First-principles data

| formula | symmetry | method | result | measured |
|---|---|---|---|---|
| Sc2MnAl3 | P63/mmc | DFT (r2SCAN) | width of hyperbolic range 0.00 eV; mean interband ε2 from 800 to 2500 nm 36 | - |
| In2TiCl5 | Cm | r2SCAN+U+rVV10 | effective density of valence states at 300 K 1.9e+20 per cm³; distance to the next valence band of its spin 0.67 eV; distance to the valence top of the other spin 0.64 eV | - |
| RbAgPuCl6 | P-31c | r2SCAN+rVV10 | site moments (Pu) 3.88 μB | - |
| Sr2ZnGe2OS6 | P-421m | hybrid DFT (HSE06) | calculated band gap 3.59 eV | band gap 3.73 eV (tetragonal) |